Calculated properties

| crystal | symmetry | functional | remark | mixing energy relative to Al₄N₂PAs and Al₄N₂PSb in the R3m structure [meV/atom] |
|---|---|---|---|---|
| Al8N4P2SbAs | Pm | TM | doubtful: it includes the strain energy of another functional's geometry | 43.97 |